Calculated properties

the TaRh3/c-BN(110) contact was studied in r2SCAN with HSE06 band edges (remark: this method failed its lab check), where its electron barrier equals 2.94 eV and its hole barrier equals 2.84 eV.